DFT results

As2Se3 (No. 12), substitutional Au impurity at the As site (Au_{As}), on the 4i site with 3 Se neighbours at a mean 2.47 Å by r²SCAN+rVV10 with HSE06 band edges (remark: a lower state may be missing; such peaks were too low in GaN; this method missed its lab check on levels) => free-to-bound emission peak (radiative electron capture, initial q = 0) 0.39 eV
luzonite Ga0.75Al0.25As, substitutional Sb impurity at the Al site (Sb_{Al}), an ordered alloy by r²SCAN with HSE06 band edges (remark: such peaks were too low in GaN) => free-to-bound emission peak (radiative electron capture, initial q = +2) 0.69 eV